{"compound": "[Ru(C2O4)(OH)(H2O)3]⁻ anion in water", "system": "octahedral, singlet, ligand bound by 2 carboxyl O; ligand, in any protonation state: oxalate", "method": "B3LYP-D4/C-PCM with no outer waters", "bond distance between the ruthenium centre and the carboxyl O donor atom [Å]": 2.088, "Ru–OH bond length [Å]": 2.073, "minimum Ru–O(H2O) bond distance [Å]": 2.177, "greatest ruthenium–oxygen bond length to an aqua ligand [Å]": 2.212}